Computed values

We ran LDA on Mn$_{\mathrm{Ga}}$ in chalcopyrite CuGaTe$_2$ (on 1 of 10 sublattice sites) (remark: doubtful: the moment doesn't fit the electron count, so bands are partly filled on this k-mesh) and found that its total spin magnetic moment of the cell is 4.243 Bohr magnetons and its maximum site-projected spin moment is 4.168 Bohr magnetons.
When neutral N$_{\mathrm{i}}$ in ZrPd$_{14}$Bi [P4/mmm, No. 123] (32-atom cell, chemical potentials of the pure elements) is calculated with HSE06 (remark: doubtful: it includes the strain energy of another functional's geometry), the defect formation energy is 2.07 eV.
We ran PBEsol on a neutral Ba interstitial in BaSrAl4O8 [P-31m] (42-atom cell, from the pure elements) and found that its defect formation energy is 5.07 eV.
When As$_{\mathrm{Bi}}$ (12-fold site) in Ba$_5$Bi$_2$O$_2$ [P4/mmm, No. 123] (on 1 of 8 sublattice sites) is calculated with MACE-MPA-0 (machine-learned potential), the energy of substitution is 0.12 eV.
When Se substituting for Br (2-fold site) in KBr3 [R-3m] (1 in 24) is calculated with r2SCAN, the total spin magnetic moment of the cell is 1 Bohr magnetons and the maximum site-projected spin moment is 0.571 Bohr magnetons.
We ran HSE06 on P$_{\mathrm{Sb}}$ in a sheet of GeSbTe$_3$ (on 1 of 8 sublattice sites) (remark: doubtful: it includes the strain energy of another functional's geometry) and found that its energy of substitution is 0.91 eV.
When a (100)-oriented surface of GeSiC [I$\bar{4}$m2, No. 119] (thickness t = 6.6 Å) is calculated with r2SCAN, the average nearest-neighbour interatomic distance is 1.960 angstrom, the slab thickness d between the centres of the outermost atoms is 5.725 angstrom and the min. internuclear distance is 1.822 angstrom.
When Cl$_{\mathrm{O}}$ (4-fold site) in KCrS$_2$O$_8$ [P$\bar{3}$, No. 147] (on 1 of 24 sublattice sites) is calculated with r2SCAN, the computed widest gap in the density of states around E$_F$ is 1.176 eV and the computed E$_{LUMO}$ − E$_{HOMO}$ is 1.176 eV.
When V$_2$RhC [P6$_3$/mmc, No. 194] is calculated with LDA (remark: doubtful: it includes the strain energy of another functional's geometry), the formation energy is -0.55 eV/atom.
When a sheet of CaOCl [C2/m] (1 layer) is calculated with r2SCAN+D3(BJ), the direction-averaged hole mass m$_h$ (harmonic mean) is 1.736 mₑ.
When ZnTe [Pmmn] is calculated with PBEsol+D3(BJ), the computed widest gap in the density of states around E$_F$ is 1.183 eV and the computed E$_{LUMO}$ − E$_{HOMO}$ is 1.183 eV. In the lab, ZnTe (phase not stated) shows a band gap of 2.26 eV (300 K, direct; zincblende and wurtzite not distinguished).
When a (110)-oriented surface of Co$_2$Ni$_2$GeSi$_3$ [Fmm2, No. 42] (thickness t = 4.4 Å) is calculated with PET-OMat-S (machine-learned potential), the surface energy per unit area is 1.03 J/m2.
When neutral In$_{\mathrm{P}}$ (site 4 of 7) in InGa$_6$P$_7$ [R3m, No. 160] (42-atom cell, chemical potentials of the pure elements) is calculated with r2SCAN (remark: doubtful), the defect formation energy is 3.29 eV.
When Mg3Zn2Cd4Se9 [Cm] is calculated with PBEsol, the electron effective mass m* is 0.10 mₑ.
We ran r2SCAN on Co$_{\mathrm{Rh}}$ in ScRhPtSn [I$\bar{4}$m2, No. 119] (on 1 of 8 sublattice sites) and found that its DOS near E$_F$ (about ±0.4 eV) is 0.440 states/eV per atom, its spin polarisation in the vicinity of the Fermi level is 4.56 %, its total spin magnetic moment of the cell is 1.773 Bohr magnetons and its maximum site-projected spin moment is 1.659 Bohr magnetons.
We ran BEEF-vdW on the (001) surface of RbNaCdO2 [C2/c] (4.8 Å film) (remark: doubtful: it includes the strain energy of another functional's geometry) and found that its surface energy per unit area is 0.42 J/m2.
We ran HSE06 on Ge$_{\mathrm{As}}$ (site 4 of 7) in In$_6$Al$_2$As$_7$Sb [P3m1, No. 156] (with 3.57% germanium) (remark: doubtful) and found that its total spin magnetic moment of the cell is 0.000 Bohr magnetons and its maximum site-projected spin moment is 0.055 Bohr magnetons.
We ran PBEsol on a (10$\bar{1}$1)-oriented surface of VW$_8$Mo$_4$ [R$\bar{3}$m, No. 166] (thickness t = 3.8 Å) and found that its computed VBM–CBM gap is 0.00 eV.
We ran HISS on a (001)-oriented surface of Ca$_2$BN$_2$F [Pnma, No. 62] (thickness t = 9.9 Å) and found that its computed minimum direct band gap is 4.038 eV.
We ran r2SCAN-L on Hf2PtAu [P21/m] and found that its DOS near E$_F$ (about ±0.2 eV) is 0.600 states/eV per atom.
We ran HSEsol on a (100)-oriented surface of SrCoSi [P4/nmm, No. 129] (thickness t = 3.9 Å) and found that its computed VBM–CBM gap is 0.00 eV.
We ran PBEsol on Bi substituting for Si in CaHfSiO5 [C2/c] (1 in 4) and found that its total spin magnetic moment of the cell is 1 Bohr magnetons and its maximum site-projected spin moment is 0.240 Bohr magnetons.
We ran r2SCAN on the (110) surface of Mg5Rh4Pd [P4/mmm] (8.8 Å film) and found that its surface energy per unit area is 1.62 J/m2.
When a (10$\bar{1}$0)-oriented surface of CaO [P6$_3$/mmc, No. 194] (thickness t = 10.3 Å) is calculated with rigid-ion Morse (force field), the surface energy per unit area is 0.69 J/m2. Experimentally, CaO (Fm-3m) has a mean surface energy of 1.31 J/m² (heat of solution).
When a (100)-oriented surface of InAl$_4$As$_3$Sb$_2$ [C2, No. 5] (thickness t = 9.4 Å) is calculated with HSEsol, the valence band maximum below the vacuum level is 5.44 eV.
We ran LDA on Si substituting for Ga (next to 3 As and 1 P) in InGa3PAs3 [Pmm2] (1 in 12) and found that its computed E$_{LUMO}$ − E$_{HOMO}$ is 0.000 eV.
We ran PBEsol on Hf$_6$Ta$_2$C$_5$N$_3$ [Pm, No. 6] and found that its DOS near E$_F$ (about ±0.4 eV) is 0.267 states/eV per atom.
We ran PBEsol on Ga substituting for Al in Sr3Al2Sn4 [C2/m] (1 in 6) and found that its energy of substitution is -0.13 eV.
When a (101) thin film of TiBi$_2$ (thickness ≈ 9 Å, Sb substituted for the outermost Bi) is calculated with r2SCAN, the DOS near E$_F$ (about ±0.2 eV) is 0.676 states/eV per atom.
We ran LAK on Hf$_{\mathrm{Ba}}$ (site 1 of 2) in Ba$_3$CaRu$_2$O$_9$ [P$\bar{3}$m1, No. 164] (on 1 of 6 sublattice sites) (remark: doubtful: it includes the strain energy of another functional's geometry) and found that its energy of substitution is -0.94 eV.
We ran r2SCAN+D3(BJ)-ATM on an isolated sheet of Sn$_2$Se$_3$Te [Pmn2$_1$, No. 31] (layer count 1) (remark: doubtful) and found that its electron affinity χ is 5.24 eV.
When the (100) surface of LaRuGe3 [I4mm] (6.6 Å film) is calculated with r2SCAN+SOC, the vacuum work function is 4.01 eV.